Simulation summary

According to DFT-HSE06, a B_i center in zinc blende SiGe (ordered alloy, ground-state structure in each charge state) (remark: not checked against measurements) has a ΔV_rel (q = +1, EF = EV) of -0.1 Å³, a relaxation volume ΔV_rel of the +1 charge state, Fermi energy at the conduction band edge of -2.9 Å³, a linear strain dependence of the formation energy under in-plane biaxial tension on (001), defect charge +1, Fermi level pinned at the valence band edge of 1 meV/%, a minimum ∂E_form/∂ε over orientations, uniaxial tension along [110] with lateral relaxation, charge state +1, Fermi level at Ev of -8 meV/% and a formation energy change per unit tensile strain under [110] uniaxial stress, highest value over orientations, q = +1, EF at the valence band maximum of 9 meV/%.
According to DFT-PBEsol, O-doped wurtzite Al0.75Sc0.25N with O on 6.25% of anion sites and charge-compensating vacancies on 2.08% of cation sites ((0001) film, 0% biaxial strain, one Al35Sc12N45O3 SQS, single-domain) (remark: the same calculation in r2SCAN+rVV10 missed its lab check) has a piezoelectric strain coefficient d33,f of a clamped thin film, normal to the film plane of 9.46 pm/V.
According to DFT-HSE06, Ge on Ga's site next to a vacancy of Ga in beta-Ga2O3 (C2/m) (charge 0, spin 1, on the Ga site with 4 O at a mean 1.84 Å and the Ga site with 4 O at a mean 1.84 Å, about C2h symmetry, nucleus: Ga with 4 O at 1.83 to 1.86 Å, 4.28 Å from the atom with the most spin, mean of 2 alike) has a ⁶⁹Ga quadrupolar coupling constant CQ of 15.4 MHz, an EFG asymmetry (Vxx − Vyy)/Vzz of 0.75 and a site spin magnetisation (Voronoi-cell integration) of 0.000 electrons.
At the DFT-r2SCAN level, an In atom (bonded to 6 O; 2.22 Å from the defect) at an O vacancy (charge +2; the missing O was bonded to 4 In; nearest metals In at 2.1 Å, In at 2.2 Å, In at 2.6 Å, In at 2.9 Å and In at 3.5 Å) in non-crystalline In–Ga–Zn oxide with [In]:[Ga]:[Zn] = 2:1:1 (remark: such values missed their lab check, which had only other elements; a learned potential made the glass) shows a C_Q (e²qQ/h) of ¹¹⁵In of 237 MHz and an electric-field-gradient (EFG) asymmetry η of 0.85.
According to CCSD(T)//ωB97X-D3(BJ), gas-phase negative ion formation via e⁻ + SiCl2(PH3) → SiCl(PH3)⁻ + Cl (remark: not checked against measurements; a ground state's spin is unsure) has a thermochemical threshold at 0 K of 3.21 eV.
At the DFT-HSE06 level, an Al atom (bonded to 5 O at 1.77 to 1.93 Å; 1.4 Å into the amorphous Al2O3 from the interface) in a stack of all-amorphous Al2O3-on-Si3N4 stack (remark: one small model of the interface) shows a ground-state intrinsic atomic orbital charge q_IAO of Al of 1.31 e.
According to PBEsol ΔSCF on r²SCAN geometries, N on O's site next to a vacancy of O in HfZrO4 (Pc) (polar orthorhombic phase, Hf and Zr in alternate (001) planes, charge +3, on the O site with 2 Hf at 2.04 to 2.14 Å and 1 Zr at 2.17 Å and the O site with 2 Zr at 2.03 to 2.16 Å and 1 Hf at 2.13 Å, atom: O with 1 N at 1.51 Å, 1 Hf at 2.15 Å and 2 Zr at 2.18 to 2.23 Å, 1.5 Å from the defect) (remark: such values missed their lab check) has an O 1s binding energy shift with respect to the corresponding site in the pristine bulk of 2.66 eV and an O 1s core-level binding energy shift relative to the average over O sites in the perfect crystal of 2.44 eV.
According to DFT-r2SCAN, interstitial C next to interstitial H in C (Fd-3m) (in its lowest form at each charge) has a ΔV_rel (q = -1, EF = EV) of 13.3 Å³, a relaxation volume ΔV_rel of the -1 charge state, Fermi energy at the conduction band edge of 12.4 Å³, a lowest (most negative or least positive) strain derivative of the formation energy among defect orientations, (001) biaxial tension, charge state -1, Fermi level at the valence band maximum of -875 meV/%, a (dE_f/dε_∥)_max over orientations, (001) biaxial strain, tension positive, q = -1, EF = E_VBM of -252 meV/%, a minimum ∂E_form/∂ε over orientations, uniaxial tension along [110] with lateral relaxation, charge state -1, Fermi level at Ev of -453 meV/% and a formation energy change per unit tensile strain under [110] uniaxial stress, highest value over orientations, q = -1, EF at the valence band maximum of -112 meV/%.
According to r²SCAN+rVV10 + SOC, an adatom of Cl on free-standing monolayer 1T-SnS2 (remark: one charge is never the lowest in HSE06 (negative U); such values missed their lab check) has a (+/0) thermodynamic transition level above the valence band edge of 1.25 eV, a (+/0) thermodynamic transition level below the conduction band edge of 0.70 eV, a vacuum-referenced (+1/0) charge transition level of -5.86 eV, a (0/-) thermodynamic transition level above the valence band edge of 1.39 eV, a (0/-) thermodynamic transition level below the conduction band edge of 0.57 eV and a vacuum-referenced (0/-1) charge transition level of -5.72 eV.
According to r²SCAN+rVV10//rev-vdW-DF2, the H-transfer step from adsorbed CH3C(CH)CH2 to the Mo(110) surface, CH3C(CH)CH2* → CH3C(CH)CH* + H* (remark: the same calculation in rev-vdW-DF2 missed its lab check) has a forward barrier Ea,fwd, referenced to the adsorbed reactant of 0.42 eV.
At the PBEsol with a finer k-mesh on r²SCAN+rVV10 geometries level, wurtzite Al0.75Sc0.25N(0001) sandwiched between short-circuited B-terminated ZrB2(0001) electrodes (8 cation monolayers, alloy ordered with zigzag chains of the minor cation, misfit taken up by straining the AlB2-type ZrB2, atomically abrupt interfaces, no domain walls) (remark: the same calculation in r2SCAN+rVV10 missed its lab check; includes any change in the interface's bonding) shows a change in electron barrier height on polarisation reversal (pointing away from the electrode minus towards it) of -1.10 eV.
According to B3LYP-D4/C-PCM with no outer waters, aqueous-phase [Ca(C2O4)(H2O)6] (dodecahedral, singlet, ligand bound by 2 carboxyl O; ligand, in any protonation state: oxalate) has a length of the O–H bond to the most positive H atom of 0.969 Å, a ZPE of 437.1 kJ/mol and a coordination number of the Ca center of 8.
According to DFT-PBEsol, oxygen interstitial migration in GaSb (path: the lowest for long-range travel, charge 0) (remark: not checked against measurements) has a migration barrier of 1.01 eV, a volume of migration, defined as +∂Em/∂p of 1.1 Å³, a minimum ∂Em/∂ε_biax over orientations, (001) plane, tensile strain positive of -17 meV/%, a dE_m/dε for in-plane biaxial strain, (001) plane (ε > 0 in tension, max. over orientations) of 24 meV/%, a min. dE_m/dε over orientations (uniaxial stress ∥ [110], tensile ε > 0) of -8 meV/% and a highest change in migration barrier per unit tensile strain over all orientations, uniaxial stress along [110] of 24 meV/%.
At the RPBE-D3//r²SCAN+rVV10 level, HBr on H-terminated 4H-SiC(0001), all top-layer Si dangling bonds capped by H (molecular adsorbate, areal density 1.02 nm⁻²) (remark: not checked against measurements) shows an adsorbate binding energy Eb (more negative = stronger binding) of -0.15 eV.
According to ωB97M-V//ωB97X-D3(BJ), the gas-phase fragmentation [Al(O2CH)]⁺ → Al⁺ + O2CH (remark: not checked against measurements) has a reaction energy for dissociation at 0 K of 2.81 eV.
According to ωB97M-V//PBE0-D3(BJ), the gas-phase reaction TiBr(OMe)3 → Ti(OMe)3 + Br (remark: unsure, as CCSD(T) disagrees) has a BDE_298 of 331.0 kJ/mol, a Gibbs free energy of reaction at 298 K and 1 bar of 280 kJ/mol, a Gibbs free energy of reaction at 500 K and 1 bar of 244 kJ/mol and a Gibbs free energy of reaction at 700 K and 1 bar of 208 kJ/mol.
At the r²SCAN + SOC + Boltzmann transport level, SrCu2Ga (R-3m) (remark: the same calculation in r2SCAN missed its lab check) shows a ρa(373 K), phonon-limited of 12.5 μΩ-cm, an electrical resistivity due to phonon scattering at 373 K, current along c of 120 μΩ-cm and a directionally averaged electron-phonon resistivity at 373 K of 17.8 μΩ-cm.
At the B3LYP-D4/C-PCM with no outer waters level, aqueous [HfF4(OH)2]²⁻ (octahedral, singlet) shows a harmonic wavenumber of the highest-frequency mode of 3846 cm⁻¹.
At the ωB97M-V/SMD//B3LYP-D4 with 12 explicit outer waters level, the formation of [Zr(NH2O)(OH)(H2O)5]²⁺ from [Zr(OH)2(H2O)6]²⁺ and NH2OH with release of 2 H2O in aqueous solution (ligand, in any protonation state: hydroxylamine) (remark: not checked against measurements, and ωB97M-V/SMD's mean absolute error on binding constants is 1.8 log units) shows a decadic logarithm of Keq at 25 °C of 5.6 and a standard Gibbs energy of reaction (ΔrG°) at 25 °C of -31.9 kJ/mol.
According to HSE06 ΔSCF, an O atom (bonded to 1 Al at 1.81 Å and 4 Hf at 2.06 to 2.71 Å; 2.3 Å from the defect's centre; 0.5 Å into the amorphous HfO2 from the interface) at an O vacancy (charge -1; spin moment 1 μB; 1.7 Å into the amorphous HfO2 from the interface) in a stack of amorphous HfO2 on amorphous Al2O3 (remark: atoms' shifts narrowly missed their lab check; one small model of the interface; the mean of any spin-split line; includes a wider rearrangement of the stack) has a ΔEB(O 1s) relative to the same atom in the defect-free system of -0.25 eV.
At the r²SCAN + T-matrix and Boltzmann transport level, a B_N center in AlN (B shifted off its lattice site (interstitial-like, adjacent vacancy), net defect charge +4, no phonon scattering by carriers, direction-averaged) (remark: this method missed its lab check on dopants that give free carriers; the defect's scattering is probably a little low) shows a defect concentration at which κ_latt(300 K) is 10% below its defect-free value of 2.5e+18 per cm³ and a defect concentration at which κ_latt(300 K) is 50% below its defect-free value of 3.4e+19 per cm³.
At the DFT-r2SCAN level, Ir on Zr's site in ZrSiO4 (I41/amd) shows a nearest-neighbour distance dNN of Ir (neighbour: O), charge +2 of 1.97 Å, a Δr(Ir) from the lattice site, q = +2 of 0.23 Å, a nearest-neighbour distance dNN of Ir (neighbour: O), charge +1 of 2.02 Å, a Δr(Ir) from the lattice site, q = +1 of 0.22 Å, a nearest-neighbour distance dNN of Ir (neighbour: O), charge 0 of 2.00 Å and a Δr(Ir) from the lattice site, q = 0 of 0.46 Å.
According to RPBE, a N_i center in OsAl (Pm-3m, no. 221) (remark: not checked against measurements) has a defect formation energy relative to the lowest-energy N site at the Os-rich limit where a native defect becomes spontaneous of 0.00 eV, a defect formation energy relative to the lowest-energy N site at the Al-rich limit where a native defect becomes spontaneous of 0.00 eV and a formation energy relative to the most stable N site, at the midpoint of the chemical potential range of 0.00 eV.
At the HISS level, a Si dangling bond (backed by three Si, a centre of the Pb family) near the interface of SiO2/Si(001) (model 2) (1.2 Å into the Si from interface 2, total charge 0, reaction: Si-H + H2O → Si-OH + H2) (remark: one path at one site in one model; a route with other bond changes is lower; not checked against measurements) shows an energy of the activated complex (ref. charge-neutral passivated site alone and free H2O) of 2.52 eV.